1. Ni8Cu6Zn (P-3m1): r2SCAN modulus of elasticity in shear 77 GPa, Young's modulus E 204 GPa
2. In2Ta4O11 (R-3c): HSE06 volume per atom 12.6 Å³ per atom